r2SCAN+rVV10 on r2SCAN geometries gives cleavage through a sheet of Ag on Cu sites in the (111) plane of cubic copper (space group No. 225) (9.04 Ag per nm² or 1 per 2 primitive cells of the plane, neutral cell, cut between atomic planes 2.06 Å apart) (remark: the same calculation in r2SCAN missed its lab check) a segregation energy per Ag atom from the bulk to the relaxed fracture surface (negative for an embrittler) of -0.48 eV and a change in relaxed work of separation ΔW_sep/W_sep,0 relative to the pure crystal of -18.8 %.